First-principles data

wolframite-type InVO4 (P2/c), Re substituting for In, 1 in 4 by DFT-PBEsol → ΔE<sub>sub</sub> 1.31 eV
delafossite LaCuO<sub>2</sub> (#166), W replacing Cu (WCu), 1/8 substitution by DFT-r2SCAN → a-axis lattice constant 3.878 Å, length of lattice vector c 16.83 Å, mean dopant–neighbour distance over the 2 closest atoms 1.841 Å, volume change per atom 0.996 %